{"compound": "Hf3Zr2C3N2", "space_group": "Cm, No. 8", "system": "C-site S (site 1 of 3), 1 in every 9 substituted", "method": "hybrid DFT (HSE06)", "substitution energy [eV]": 0.27}
{"compound": "Ag2CuTiS4", "space_group": "I-42m", "system": "Cr substituting for Ti, 1 in 4", "method": "DFT (PBEsol)", "density of states within about 0.4 eV of the Fermi level [states/eV per atom]": 0.460}
{"compound": "ZrPdAg", "space_group": "P6_3/mmc, No. 194", "system": "neutral Ag on the Pd site, supercell of 36 atoms", "method": "r²SCAN+SOC", "density of states within about 0.4 eV of the Fermi level [states/eV per atom]": 0.682}
{"compound": "CaPt4Ga6", "space_group": "P-6m2", "method": "DFT (PBEsol)", "density of states within about 0.4 eV of the Fermi level [states/eV per atom]": 0.371}
{"compound": "Y3Zr3TaN8", "space_group": "R-3m, No. 166", "system": "neutral Ta self-interstitial, supercell of 60 atoms", "method": "DFT (r2SCAN)", "largest shift of a host atom [Å]": 0.308}
{"compound": "ordered Sc0.75Ga0.25N", "space_group": "C2/m, No. 12", "system": "neutral N vacancy (next to 1 Ga and 5 Sc), supercell of 32 atoms", "method": "hybrid DFT (HSE06)", "calculated widest gap near the Fermi level [eV]": 1.157, "calculated gap between filled and empty levels [eV]": 0.000}
{"compound": "ScFeAl5", "space_group": "P4/mmm, No. 123", "system": "Fe-site Os, 1 in every 4 substituted", "method": "PET-OMat-S (machine-learned potential)", "substitution energy [eV]": -0.38}
{"compound": "IrRh3Cu3", "space_group": "P6_3/m, No. 176", "system": "(0001) surface, 4.3 Å thick film", "method": "DFT (r2SCAN)", "work function [eV]": 5.07}
{"compound": "SnPd7Te8", "space_group": "Cm, No. 8", "system": "two solute atoms far from each other", "method": "MS-PBEl", "density of states within about 0.4 eV of the Fermi level [states/eV per atom]": 0.536}
{"compound": "Nb2Te3", "space_group": "P2_1/m, No. 11", "system": "(010) surface, 5.4 Å thick film", "method": "DFT (r2SCAN)", "ionization energy [eV]": 4.89}
{"compound": "SrAg2BiF8", "space_group": "P-1", "system": "neutral F vacancy (next to 1 Ag), 36-atom cell, from the pure elements", "method": "DFT (r2SCAN)", "defect formation energy [eV]": 1.80}
{"compound": "In2Ga5GeP2As6", "space_group": "P1, No. 1", "system": "closely spaced impurity pair", "method": "SOGGA11", "remark": "doubtful: it includes the strain energy of another functional's geometry", "interaction energy of the pair (negative for attraction) [eV]": -0.114}